First-principles data

Formula & Symmetry & Theory & Result & expt. \\
\hline
BaHgSn & P63/mmc & HSE06 hybrid DFT & calculated band gap 0.00 eV & - \\
PdAu2In2 & R-3m & r2SCAN meta-GGA & electrons per atom (filled shells, Pd 4d) 9.4; band centre from the Fermi level (filled shells, Pd 4d) -3.09 eV; electrons per atom (filled shells, Au 5d) 9.7; band centre from the Fermi level (filled shells, Au 5d) -5.02 eV; electrons per atom (filled shells, In 5s) 1.1; band centre from the Fermi level (filled shells, In 5s) -6.38 eV & - \\
C15H12BrNO2S & P-1 & r²SCAN with spin–orbit coupling & valence spin splitting 0.00 meV; valence spin splitting coefficient α 0.00 eV Å; conduction spin splitting 0.00 meV; conduction spin splitting coefficient α 0.00 eV Å & - \\
wurtzite AlAs & P63mc & r2SCAN meta-GGA & bulk modulus 76 GPa & AlAs (F-43m): bulk modulus = 75.3 GPa \\
Ba2Np3S8 & C2/m & r²SCAN+rVV10 shifted to the HSE06 gap & refractive index at 589 nm (perpendicular to the bc plane) 2.31; refractive index at 589 nm (along c) 2.69; refractive index at 589 nm (along b) 2.72 & - \\
NaBiCr2O8 & I-4m2 & r2SCAN meta-GGA & distance to the next valence band 0.05 eV & - \\
LiPaUSe4 & Imma & r²SCAN+rVV10 & mean Bader basin volume (Li) 4.3 Å³; mean Bader basin volume (Pa) 21.6 Å³; mean Bader basin volume (U) 22.3 Å³; mean Bader basin volume (Se) 39.4 Å³ & - \\
LaAu2In3 & C2/m & r2SCAN meta-GGA & width of hyperbolic range 0.00 eV; mean interband ε2 from 800 to 2500 nm 52 & - \\
YSc2Cu9 & R-3m & r2SCAN meta-GGA & unscreened plasma energy of free electrons 4.47 eV; lowest plasmon 12.50 eV; plasmonic quality −ε1/ε2 at 633 nm 0.80; sunlight absorbed by an opaque piece 31 %; daylight through a 10 nm film 36 %; width of hyperbolic range 0.00 eV & - \\
La8Bi4SbTe3 & R-3m & r²SCAN+rVV10 & calculated band gap 0.00 eV & - \\
Na2AgCdBr6 & P1 & r²SCAN+rVV10 shifted to the HSE06 gap & calculated onset above band gap 0.07 eV; onset of direct absorption at 10 per μm 1.07 eV; direct absorption at 589 nm 19 per μm; efficiency of an ideal solar cell 0.5 μm thick by direct absorption 28.6 % & - \\
CaPt(BO3)2 & R-3 & HSE06 hybrid DFT & calculated least direct gap 4.27 eV; calculated band gap with spin-orbit coupling 4.09 eV; calculated least direct gap with spin-orbit coupling 4.25 eV & - \\